PtSiS [Pca2_1] / HISS+SOC / calculated electronic band gap: 2.21 eV
IrSnSe4 [C2/m], +1.6% biaxial strain in the (100) plane / r2SCAN+D3(BJ) / average volume per atom: 23.6 Å³/atom
scheelite-type BaWO4 / r2SCAN+rVV10 / average volume per atom: 16.5 Å³/atom
CaS3 [Aea2], -0.75% biaxial strain in the (001) plane / PET-OMAD-S (machine-learned potential) / strain energy: 0.537 meV per atom / average in-plane stress (tensile positive): -0.540 GPa